Task: estimate the LDA result for MgTiZn(001) (P4/nmm) (10.3 Å thick film).
Answer: work function Φ 3.8 eV

Task: estimate the BEEF-vdW result for La2PTe(11-20) (R3m) (4.2 Å thick film).
Answer: work function Φ 3.4 eV

Task: estimate the PBEsol result for LaAg3In2(10-10) (P63/mmc) (8.3 Å thick film).
Answer: work function Φ 4.2 eV

Q: What does r²SCAN+rVV10 give for Y2NiN2(110) (I4/mmm) (9.7 Å thick film)?
A: The work function Φ is 2.9 eV.

Task: estimate the HISS result for the (001) surface of Hf2CuSi4 (Cmcm) (5.5 Å film).
Answer: work function Φ 4.4 eV

Q: What does r2SCAN give for a (100) slab of CrAs2 (chromium diarsenide) (Cmc21) (9.1 Å thick film)?
A: The work function Φ is 4.5 eV.

Task: estimate the PBEsol result for YGe(100) (Pnma) (3.9 Å thick film).
Answer: work function Φ 2.8 eV

Task: estimate the TM result for the (001) surface of AuAg3 (Cmcm) (4.7 Å film).
Answer: work function Φ 4.8 eV

Q: What does PBEsol give for Y4CN(110) (Imma) (10.0 Å thick film)?
A: The work function Φ is 2.8 eV.

Q: What does r2SCAN give for the (100) surface of BaCoSi2 (Pmmn) (3.9 Å film)?
A: The work function Φ is 2.3 eV.

Q: What does LDA give for a (100) slab of ScGe2 (scandium digermanide) (Cmcm) (5.8 Å thick film)?
A: The work function Φ is 4.2 eV.

Q: What does HSE06 give for ScAgGe(11-20) (P-6m2) (8.6 Å thick film)?
A: The work function Φ is 4.0 eV.